Simulation summary

[r2SCAN] gallium oxide (Ga2O3) (space group C2/m), monoclinic β-gallia structure with a > c > b and β = 104°, tensile loading in the [001] direction, all other stresses zero: Ga-O bond length (most elongated bond of this type) under a tensile strain of 0% = 1.947 Å, Ga-O bond length (most elongated bond of this type) under a tensile strain of 1% = 1.952 Å, Ga-O bond length (most elongated bond of this type) under a tensile strain of 2.5% = 1.962 Å, Ga-O bond length (most elongated bond of this type) under a tensile strain of 5% = 1.982 Å, Ga-O bond length (most elongated bond of this type) under a tensile strain of 6.2% = 1.993 Å, Ga-O bond length (most elongated bond of this type) under a tensile strain of 7.5% = 2.008 Å